Calculated properties

Calculations on an ordered monolayer of the silanetriol C4H12O3Si (O-H* + R-Si(OH)3 → O-Si(OH)2R* + H2O, R = butyl) on 4H-SiC(0001), with one OH on each top Si atom (3.49 molecules per nm², 2 per cell) with r2SCAN+rVV10 on rev-vdW-DF2 geometries (remark: not checked against measurements; on the hexagonally stacked one of this polytype's two terraces; the silanes aren't cross-linked) yield a reaction energy per molecule (from the uncoated surface and the gas, negative if favourable) of -0.73 eV. With ωB97M-V/C-PCM//B3LYP-D4, we obtain for the aqueous cleavage of the Si-O bond of Si(C(CH3)3)(CH3)2-OSiH3 (a cluster model of a silylated oxide or low-k film) by F⁻ (associative pathway, 3 additional explicit waters, etchant concentration 1 mol/L) (remark: this method missed its lab check) a Gibbs energy of the reactant complex relative to the separated reactants (25 °C) of 43.0 kJ/mol, a Gibbs energy of the first transition state relative to the separated reactants (Si-F forms, 25 °C) of 100.7 kJ/mol, a Gibbs energy of the intermediate relative to the separated reactants (adduct, 25 °C) of 93.7 kJ/mol, a Gibbs energy of the second transition state relative to the separated reactants (Si-O breaks, 25 °C) of 104.3 kJ/mol and a Gibbs energy of the product complex relative to the separated reactants (25 °C) of 58.9 kJ/mol. With r2SCAN+rVV10, we obtain for a surface Mo atom (bonded to 10 Mo, and to 2 O of the adsorbate; 0.1 Å above the adsorbate-free surface's top heavy atom) beside intact adsorbed SO2 on adsorbate-free Mo (110) facet (coverage = 0.89/nm2) (remark: at best metastable, as a reacted form is lower) a shortest bond length Mo-Mo of 2.71 Å, a longest bond length Mo-Mo of 3.25 Å and a bond length Mo-O (to the adsorbate) of 2.28 Å. Calculations on As on Mg's site in MgO in Fm-3m (neutral, 1 unpaired electron) with GGA-PBEsol yield a distance from As to O (the 4 nearest O) of 2.17 Å, a stretching force constant between As and O (the 4 nearest O) of 1.7 eV/Å², a distance from As to O (the 5th to 6th nearest O) of 2.34 Å and a stretching force constant between As and O (the 5th to 6th nearest O) of 3.5 eV/Å². Calculations on Cr on B's site in BN in F-43m (charge 0, spin 3/2, about C2v symmetry, nucleus: Cr with 4 N at 1.81 to 1.82 Å, part of the defect and with the most spin) with HSE (remark: not checked against measurements) yield a quadrupole coupling eQVzz/h of ⁵³Cr of 47.5 MHz and a field-gradient asymmetry η of 0.69. With LAK on r2SCAN geometries, we obtain for an In atom (bonded to 6 O; 3.61 Å from the defect) at an O vacancy holding one H (charge +1; as H on metal; the missing O was bonded to 4 In; nearest metals In at 2.0 Å, In at 2.3 Å, In at 2.4 Å, In at 2.5 Å and In at 3.3 Å) in amorphous In-Ga-O with In:Ga = 2:1 (remark: such values missed their lab check, which had only other elements; a learned potential made the glass; includes a lasting rearrangement of the glass) a quadrupole coupling C_Q of ¹¹⁵In of -156 MHz. With r2SCAN on r2SCAN+rVV10 geometries, we obtain for a C atom (in CH3; bonded to 3 H, and to Si of the surface) of reacted HfCp2Me2 (split into C11H13FHf (with F from the slab, with no bond to the surface) and CH3 (on Si)) on β-Si3N4 (0001) surface holding 6.0 F atoms and 6.0 NH species per nm² (coverage = 0.67/nm2) (remark: other products may be lower) a Bader charge of C (ground state) of -0.72 e, a Bader charge of C (with the core hole, counting its charge) of -1.42 e and an adsorbate's gain of Bader electrons with the core hole (which overstates the charge transfer) of 0.21. With RPBE, we obtain for a single Ir atom adsorbed at a close-packed step of Ni(100) (remark: the same calculation in r2SCAN+rVV10 missed its lab check on metal adatoms; the adatom is metastable, as it's lower once it enters or rearranges the surface) an adsorption energy at the step's foot, from the free atom (negative if bound) of -5.653 eV. With RPBE//rev-vdW-DF2, we obtain for the reaction Hf(CH3O)(MeCp)2* → Hf(CH3O)(MeCp)* + (MeCp)* on Hf/N-terminated HfN(100) (remark: this method puts whole depositions too far uphill) a reaction energy (each species adsorbed separately) of -0.69 eV. Calculations on an O atom (bonded to 4 Zn; 3.19 Å from the defect) at an O vacancy (charge +2; the missing O was bonded to 4 Zn; nearest metals Zn at 2.3 Å, Zn at 2.4 Å, Zn at 2.6 Å, Zn at 3.3 Å and Zn at 3.4 Å) in amorphous Ga-Zn-O with Ga:Zn = 1:5 with r²SCAN (remark: not checked against measurements; a learned potential made the glass; without the cell's charged background, about 0.2 eV higher per unit of positive charge; with the core hole its sign may differ) yield an initial-state O 1s binding-energy shift (relative to its element's mean in the defect-free film) of -0.02 eV and an initial-state O 1s binding-energy shift (relative to the same atom without the defect) of -0.27 eV. Calculations on niobium diffusion via vacancies in MoP in P-6m2, No. 187 (substituting for Mo, as a complex with a vacant Mo site) with PBEsol on r2SCAN geometries (remark: not checked against measurements; a structure wasn't relaxed in its final electronic state; activation energies built on it missed their lab check) yield a migration barrier (within the (001) plane) of 4.20 eV, a upper bound on the migration barrier (in all three dimensions) of 5.72 eV and a top of the highest hop in which the guest moves (above the lowest guest-vacancy pair) of 3.99 eV. With ωB97X-D3(BJ), we obtain for an intermediate of the gas-phase ligand exchange In(C2H5)2F + Zn(C2H5)2 → In(C2H5)3 + Zn(C2H5)F (singlet, with both the old and the new bonds) an entropy at 298 K and 1 bar relative to the separated reactants of -199.0 J/(mol K) and a total Hirshfeld charge on the first reactant's atoms of -0.06 e. With RPBE//rev-vdW-DF2, we obtain for the reaction Ir(hfac)(CO)2* → Ir(CF3C(O)CC(CF3)O)(CO)2* + H* on Ir(211) precovered with 4.4 Al per nm² (1.82 nm² cell, hfac: hexafluoroacetylacetonate) (remark: the barrier may be too high, as the path starts above the reactants' lowest state; the clean surface's value is doubtful) an energy of the transition state less that on the clean surface, both relative to the gas of -0.92 eV. With HISS, we obtain for a defect pair of a substitutional gold dopant and an interstitial lithium atom (Au(Si)–Li(i)) in diamond cubic Si (μ_tot(q = +1) = 3 μB, μ_tot(q = 0) = 2 μB) (remark: the spin is unsure; such barriers missed their lab check, and real ones can be far lower) a Marcus capture barrier (electron capture at charge +1) of 1.85 eV and a Marcus capture barrier (hole capture at charge 0) of 0.17 eV. With r2SCAN+rVV10//rev-vdW-DF2, we obtain for Cu(hfac)2 adsorbed on Al-terminated θ-CuAl2(001) precovered with 10.9 H per nm² (1.83 nm² cell, hfac: hexafluoroacetylacetonate) (remark: the same calculation in rev-vdW-DF2 missed its lab check on clean surfaces; the surface itself rearranges; the layer rearranges into a higher form than its reference, and a lower one may exist; it may split as it lands) an adsorption energy (negative if bound) of -4.98 eV and a change in adsorption energy from the clean surface (positive if weaker) of 1.52 eV. With DD-r2SCAN, we obtain for a defect pair of a substitutional magnesium impurity at the zinc site and zinc on the gallium site (Mg(Zn)–Zn(Ga)) in ZnGaInO4 in P2/m, No. 10 (cation-ordered structure, total magnetic moment 1 μB for q = 0 and 0 μB for q = -1) (remark: such values missed their lab check) a relaxation energy (charge 0, from the geometry of charge -1) of 0.92 eV, a Huang Rhys factor (charge 0, from the geometry of charge -1) of 27, an effective phonon energy (charge 0, along the 0/-1 configuration coordinate) of 28 meV, a relaxation energy (charge -1, from the geometry of charge 0) of 1.23 eV, a Huang Rhys factor (charge -1, from the geometry of charge 0) of 33 and an effective phonon energy (charge -1, along the 0/-1 configuration coordinate) of 33 meV. Calculations on a defect pair of a substitutional carbon impurity at the oxygen site and an interstitial lithium atom (C(O)–Li(i)) in monoclinic HfO2 (charge 0, spin 1/2, on the O site with 4 Hf at a mean 2.20 Å, about C1 symmetry, nucleus: Hf with 6 O at 2.03 to 2.25 Å and 1 C at 2.31 Å, 2.31 Å from the atom with the most spin) with r2SCAN on HSE06 geometries yield a net spin on the atom (in its Voronoi cell) of 0.094 electrons. Calculations on the transition state of the gas-phase oxidative addition Ru(PhEt) + HF → RuH(PhEt)F (triplet path; PhEt: ethylbenzene) with ωB97X-D3(BJ) yield a magnitude of the imaginary frequency of 1042 cm-1, a total Hirshfeld charge on the first reactant's atoms of 0.25 e and a net spin population on the first reactant's atoms of 1.84. Calculations on atomic Cl on the Si-terminated C49-TiSi2(021) surface (axes a < c < b, 1.2 Cl atoms/nm², most stable site) with r2SCAN+rVV10 on rescaled rev-vdW-DF2 geometries (remark: the same calculation in rev-vdW-DF2 missed its lab check on pure metals; the real surface would probably be partly covered by its own adatoms) yield an adsorption energy (Cl taken from gaseous HCl minus ½ H2, negative if exothermic) of -1.46 eV. With GGA-PBEsol, we obtain for the band of the O-H stretch of hydrogen-bonded OH bonded to Hf and Si (one mode per cell) at the reacting site before the step O-HfCl3* + O → O-HfOCl2* + Cl (earlier: HfCl4 binds at O-H and loses Cl as HCl) on hydroxylated α-cristobalite SiO2(101) (single silanols, 4.9 OH/nm²) (1.6 nm² surface cell) a mean length of the stretching bonds of 0.998 Å. Calculations on an In atom (bonded to 5 O; to 4 O without the defect; 3.32 Å from the defect) at interstitial H (charge -1; as a hydroxyl; nearest metals Ga at 2.3 Å, In at 2.6 Å, In at 2.8 Å, Ga at 3.0 Å and In at 3.3 Å) in amorphous In-Ga-O with In:Ga = 3:1 with r²SCAN (remark: such values missed their lab check, which had only other elements; a learned potential made the glass; the structure isn't a minimum in HSE06; it may ionize in a larger cell; metals trap two of the electrons, and in HSE06 such forms are almost never as stable as charge +1; includes a lasting rearrangement of the glass) yield a quadrupole coupling C_Q of ¹¹⁵In of -129 MHz and a field-gradient asymmetry η of 0.67. Calculations on a substitutional cadmium impurity at the gallium site (Cd(Ga)) in alpha-GaN (charge 0, spin 1/2, about Cs symmetry, nucleus: Ga with 4 N at 1.93 to 1.94 Å, 1.94 Å from the atom with the most spin, mean of 2 alike) with HSE (remark: the isotropic part lacks core polarization) yield a principal ⁶⁹Ga hyperfine value (smallest in size) of -91.3 MHz, a principal ⁶⁹Ga hyperfine value (middle in size) of -95.6 MHz and a principal ⁶⁹Ga hyperfine value (largest in size) of -96.1 MHz. With r²SCAN, we obtain for a substitutional carbon impurity at the oxygen site (C(O)) in ZrHfO4 in Pc, No. 7 (at an O site coordinated by 2 Hf and 2 Zr (mean distance 2.19 Å), magnetic moment 0 μB in charge state +4 and 1 μB in charge state +3, metastable configuration in charge state +4) (remark: it has rearranged away from the named sites; the host also self-traps holes; such barriers missed their lab check, and real ones can be far lower) a classical capture barrier from the configuration-coordinate curves (hole capture at charge +3) of 0.02 eV and a Marcus capture barrier (hole capture at charge +3) of 0.02 eV. With CCSD(T)//ωB97X-D3(BJ), we obtain for the gas-phase proton-transfer reaction TiBr3Cl + HCl → TiBr2Cl2 + HBr (remark: the same calculation in ωB97M-V missed its lab check on activation energies; its basis overbinds saddles with such heavy atoms, so the barrier is probably too low) an activation enthalpy at 298 K (from separated reactants, singlet path) of 60.6 kJ/mol. Calculations on a shorted capacitor of tetragonal (P4mm) BaTiO3 (001) between Pt(001) electrodes (17 cation planes thick, ending in BaO, fcc Pt strained to fit the film, abrupt single-domain model, with Sr in place of all the outermost cations at its top interface, polarized away from the top interface, at the interface that the polarization points toward) with r2SCAN+rVV10 (remark: not checked against measurements) yield a distance from the film's outermost cations to the electrode's first plane of 3.15 Å, a buckling of the electrode's first plane of 0.03 Å, a Bader charge of the nearer half of the electrode of -1.71 e/nm², a mean Bader charge of the film's outermost O of -1.23 e and a greatest height of the film's O beyond its outermost cations of -0.17 Å. Calculations on SiH2Cl2* → SiHCl2* + H* on NiSi2(111), Si-terminated, 5.2 CH2CHCH2 nm⁻² precoverage (supercell area of 1.15 nm²) with harmonic transition-state theory on RPBE//rev-vdW-DF2 (remark: the layer has a lower arrangement that the search missed; the barrier may be too high, as the path starts above the reactants' lowest state; the surface itself rearranges; the layer rearranges into a higher form than its reference, and a lower one may exist; the search may have missed a lower arrangement of the layer) yield a log10 of the reaction probability per collision from the gas (300 °C, if the layer doesn't block it) of -30.3. Calculations on a Ti atom (in Cl3Ti; bonded to 3 Cl, and to O of the surface) of the adsorbed product of the step O-H* + TiCl4 → O-TiCl3* + HCl on amorphous Al2O3 with 7.2 OH per nm² (coverage 0.90 per nm²) with r2SCAN ΔSCF on r2SCAN+rVV10 geometries (remark: its lab check passed, but had no case like this; one small patch, and a learned potential made the glass; the surface is metastable, as it has a lower form; its calibration, in a metal, may not carry over; the product may have lower forms; less sure, as electrons probably drifted into a level that the hole pulls down; less sure for a transition metal in a compound) yield a core-level Ti 2p3/2 binding energy (from the vacuum level of the adsorbate-free surface, calibrated to one measured line) of 462.91 eV. With r²SCAN, we obtain for vanadium diffusion via vacancies in AlSc in Pm-3m, No. 221 (substituting for Al, as a complex with a vacant Al site) (remark: this method missed its lab check; the whole cell distorts, so it may depend on the cell's size; an upper bound) an activation energy of diffusion at a fixed vacancy concentration of 2.98 eV. Calculations on an O atom (bonded to 3 In and 1 Ga; to 2 In and 1 Ga without the defect; 3.66 Å from the defect) at an O vacancy holding one H (charge -1; as H on metal; the missing O was bonded to 1 In and 2 Ga; nearest metals Ga at 2.0 Å, Ga at 2.2 Å, In at 2.3 Å, In at 2.8 Å and In at 3.5 Å) in amorphous In-Ga-O with In:Ga = 1:1 with HSE06 on r2SCAN geometries (remark: such values missed their lab check; a learned potential made the glass; metals trap two of the electrons, and in HSE06 such forms are almost never as stable as charge +1; includes a lasting rearrangement of the glass) yield a quadrupole coupling C_Q of ¹⁷O of 1.54 MHz. Calculations on a Zn atom (bonded to 4 O at 1.88 to 1.96 Å) in amorphous In-Zn-O with In:Zn = 1:2 (defect-free, melt-quenched sample 4) with LAK on r2SCAN geometries (remark: such values missed their lab check; a learned potential made the glass) yield a quadrupole coupling C_Q of ⁶⁷Zn of 19.1 MHz. Calculations on the reaction F(g) → F(surface) on Ru(10-10) slab, initially bare, with F surface coverage of 13.1 atoms per square nanometre (0.92 nm² supercell) with r2SCAN+rVV10 (remark: this method missed its lab check; r2SCAN+rVV10's magnetism here may be an artefact) yield a mean reaction energy (from zero up to this coverage) of -4.11 eV. With HISS, we obtain for Zn interstitial near the amorphous Al2O3/amorphous InGa3Zn2O8 interface (4.8 Å into the amorphous Al2O3 from interface 2, bonded to 4 O at charge +2, Fermi level at the VBM of amorphous InGa3Zn2O8, against hcp Zn) (remark: one site in one model; a hybrid's energy for a metal is a doubtful reference; not checked against measurements) a formation energy (charge +2) of -7.45 eV.